| formula | symmetry | system | functional | magnetization M [μ_B/atom] |
|---|---|---|---|---|
| Co5PtAl2 | Amm2 | - | DFT-r2SCAN | 1.0 |
| orthorhombic CoFeNi (001) | Pnma | 14.9 Å film | HISS | 1.9 |